Crystal & Symmetry & System & Theory & Remark & Specific surface energy [J m-2] \\
\hline
RuBe₂(101̄0) surface & P6₃/mmc, hexagonal & 11.2 Å slab & HSE03 & doubtful: it includes the strain energy of another functional's geometry & 3.07 \\
UCuGa & P63/mmc & (11-20) surface, 4.6 Å film & GGA-PBEsol & - & 1.60 \\
Sr₆GeN₂(010) surface & C2/m, monoclinic & 10.5 Å slab & r2SCAN+SOC & doubtful: it includes the strain energy of another functional's geometry & 0.45 \\
Zn₂Ca₃Si₄(010) surface & C2/m, monoclinic & 6.1 Å slab & HSE & doubtful: it includes the strain energy of another functional's geometry & 1.05 \\
Cu₂YLaSi₂(112̄0) surface & P3̄m1, trigonal & 6.2 Å slab & HSE & doubtful: it includes the strain energy of another functional's geometry & 1.57 \\
Ga₂PtZr(001) surface & Pnma, orthorhombic & 4.9 Å slab & MACE-MPA-0 (machine-learned potential) & - & 1.43 \\
Mg5La2Y & I4/mmm & (110) surface, 5.2 Å film & r²SCAN & - & 0.83 \\
BiAsSe(110) surface & Pnma, orthorhombic & 8.7 Å slab & SevenNet-0 (machine-learned potential) & - & 0.15 \\
WYN₂(001) surface & Pnma, orthorhombic & 15.6 Å slab & r2SCAN+D3(BJ)-ATM & doubtful: it includes the strain energy of another functional's geometry & 2.63 \\
NaCl-type radium oxide(110) surface & - & 10.0 Å slab & PET-MAD-S 1.6 (machine-learned potential) & - & 0.71 \\
LaPd2Ga & R-3m & (11-20) surface, 6.6 Å film & HSE & doubtful: it includes the strain energy of another functional's geometry & 1.13 \\
Zn₂Rh₄Sr₃(110) surface & C2/m, monoclinic & 8.0 Å slab & MS-PBEl & doubtful: it includes the strain energy of another functional's geometry & 0.98 \\
Pd₆Ca₂Ge₃(101̄0) surface & P6̄2m, hexagonal & 12.6 Å slab & WC & doubtful: it includes the strain energy of another functional's geometry & 1.13 \\
PtIrGe₂(010) surface & P2₁/m, monoclinic & 5.5 Å slab & GGA-PBEsol & - & 1.71 \\
B₂PAs(110) surface & I4̄2d, tetragonal & 9.8 Å slab & PBEsol+D3(BJ) & doubtful: it includes the strain energy of another functional's geometry & 2.39 \\
nickel(II) selenide(100) surface & P4₂/mnm, tetragonal & 9.6 Å slab & LDA & doubtful: it includes the strain energy of another functional's geometry & 0.65 \\
Au₂Y₃Ge₄(010) surface & C2/m, monoclinic & 4.4 Å slab & r²SCAN & - & 1.00 \\
δ-phase Zr₃Y₄O₁₂(101̄1) surface & - & 9.6 Å slab & r²SCAN & - & 1.44 \\
InAg₄(101̄1) surface & R3̄m, rhombohedral & 5.1 Å slab & HSE & doubtful: it includes the strain energy of another functional's geometry & 0.67 \\
Y₅TeSe₅(100) surface & C2/m, monoclinic & 12.2 Å slab & r²SCAN & - & 1.24 \\
Rb₂P₂MnS₆(010) surface & P2₁/c, monoclinic & 18.3 Å slab & GAM & doubtful: it includes the strain energy of another functional's geometry & 0.14 \\
In₂CuPSe₂(100) surface & I4̄m2, tetragonal & 8.2 Å slab & r²SCAN & - & 0.54 \\
PdSr₃Ba₂(100) surface & Immm, orthorhombic & 8.8 Å slab & rev-vdW-DF2 & doubtful: it includes the strain energy of another functional's geometry & 0.49 \\
GaAgMg₂Se₄(100) surface & I4̄2m, tetragonal & 14.9 Å slab & mBEEF & doubtful: it includes the strain energy of another functional's geometry & 0.69 \\
VMgN₂(101̄0) surface & R3̄m, rhombohedral & 4.2 Å slab & r²SCAN & - & 3.13 \\
Sc4ZrNi5 & P4/mmm & (101) surface, 12.2 Å film & WC & doubtful: it includes the strain energy of another functional's geometry & 2.16 \\
In₂AuPd₈(100) surface & C2/m, monoclinic & 13.4 Å slab & vdW-DF-cx & doubtful: it includes the strain energy of another functional's geometry & 1.77 \\
AlMgCa(101̄0) surface & P6̄2m, hexagonal & 13.5 Å slab & MACE-MPA-0 (machine-learned potential) & - & 0.81 \\
PdRhLa₂Ge₄(110) surface & Amm2, orthorhombic & 4.6 Å slab & GGA-PBEsol & - & 1.29 \\
Pt₂Fe₃(101) surface & I4/mmm, tetragonal & 7.9 Å slab & TM & doubtful: it includes the strain energy of another functional's geometry & 2.70 \\
RuNi4Al5 & P4/mmm & (101) surface, 11.4 Å film & LDA & doubtful: it includes the strain energy of another functional's geometry & 2.69 \\
HfGaAl & P4/nmm & (100) surface, 3.8 Å film & PET-MAD-S 1.6 (machine-learned potential) & - & 1.71 \\